WC run on WO3 (Pm-3m), -1.6% uniaxial strain along [001] (remark: without LO-TO splitting) finished: highest optical phonon frequency at Γ = 670 1/cm
PET-MAD-S 1.6 (machine-learned potential) run on TaW2Ti (Pmmm, no. 47) (remark: without LO-TO splitting) finished: highest optical phonon frequency at Γ = 259 1/cm